Simulation summary

gaseous Ni(EtCp)F, name: (ethylcyclopentadienyl)fluoronickel by ωB97M-V//ωB97X-D3(BJ) (remark: not checked against measurements; spin-contaminated) → ionisation energy (vertical) 8.49 eV, adiabatic ionization energy 8.22 eV
gaseous W(SiMe3)F5, name: pentafluoro(trimethylsilyl)tungsten by ωB97M-V//ωB97X-D3(BJ) (remark: not checked against measurements) → ionisation energy (vertical) 9.77 eV, adiabatic ionisation energy to the rearranged cation 6.68 eV, vertical electron affinity 2.04 eV, EA_ad 2.73 eV, anion vertical detachment energy 3.48 eV
gaseous BH2(CO), name: carbonyldihydridoboron by ωB97M-V//ωB97X-D3(BJ) (remark: not checked against measurements) → ionisation energy (vertical) 8.91 eV, adiabatic ionization energy 8.59 eV, vertical electron affinity 0.97 eV, EA_ad 1.12 eV, anion vertical detachment energy 1.24 eV
gaseous GeMe3(acac), name: (acetylacetonato)trimethylgermane by PBE0-D3(BJ)//ωB97X-D3(BJ) (remark: not checked against measurements) → ionisation energy (vertical) 8.32 eV, adiabatic ionization energy (cation is a weakly bound complex of fragments) 7.36 eV
gaseous WMe4, name: tetramethyltungsten by PBE0-D3(BJ)//ωB97X-D3(BJ) (remark: not checked against measurements) → ionisation energy (vertical) 6.82 eV, adiabatic ionization energy 6.53 eV, EA_ad -0.04 eV, anion vertical detachment energy 0.60 eV
gaseous AlH2Cl, name: chlorodihydridoaluminium by CCSD(T)//ωB97X-D3(BJ) → ionisation energy (vertical) 11.35 eV, adiabatic ionization energy 10.77 eV
gaseous BMe(OMe)2, name: dimethoxy(methyl)borane by CCSD(T)//ωB97X-D3(BJ) (remark: not checked against measurements) → ionisation energy (vertical) 10.68 eV, adiabatic ionization energy 10.12 eV
gaseous Rh(MeCp)(CO)2, name: dicarbonyl(methylcyclopentadienyl)rhodium by B2GP-PLYP-D3(BJ)//ωB97X-D3(BJ) (remark: not checked against measurements) → ionisation energy (vertical) 7.54 eV, adiabatic ionization energy 7.34 eV, EA_ad 0.61 eV, anion vertical detachment energy 1.40 eV
gaseous ZrHF3, name: trifluorohydridozirconium by CCSD(T)//ωB97X-D3(BJ) (remark: not checked against measurements) → ionisation energy (vertical) 11.71 eV, adiabatic ionization energy 10.78 eV, EA_ad 0.51 eV, anion vertical detachment energy 1.44 eV
gaseous pyrazole by ωB97M-V//ωB97X-D3(BJ) → ionisation energy (vertical) 9.47 eV, adiabatic ionization energy 9.16 eV
gaseous InHBr, name: bromohydridoindium by ωB97M-V//ωB97X-D3(BJ) (remark: not checked against measurements) → ionisation energy (vertical) 8.24 eV, adiabatic ionization energy 7.23 eV, vertical electron affinity 1.73 eV, EA_ad 2.25 eV, anion vertical detachment energy 2.57 eV
gaseous TiI4, name: titanium tetraiodide by r2SCAN-D4//ωB97X-D3(BJ) → ionisation energy (vertical) 8.85 eV
gaseous SnOI, name: iodooxotin by r2SCAN-D4//ωB97X-D3(BJ) (remark: not checked against measurements) → ionisation energy (vertical) 9.30 eV, adiabatic ionisation energy to the rearranged cation 7.79 eV, EA_ad 3.24 eV
gaseous NOI, name: iodooxonitrogen by B2GP-PLYP-D3(BJ)//ωB97X-D3(BJ) (remark: not checked against measurements) → ionisation energy (vertical) 9.56 eV, adiabatic ionization energy 9.11 eV, vertical electron affinity 1.58 eV, adiabatic electron affinity EA_ad (anion fragments into a weakly bound complex) 2.48 eV
gaseous AlCl3(NHMe2), name: trichloro(dimethylamine)aluminium by r2SCAN-D4//ωB97X-D3(BJ) (remark: not checked against measurements) → ionisation energy (vertical) 10.06 eV, adiabatic ionization energy (cation is a weakly bound complex of fragments) 9.38 eV
gaseous OsCp2, name: bis(cyclopentadienyl)osmium by ωB97M-V//ωB97X-D3(BJ) → ionisation energy (vertical) 6.90 eV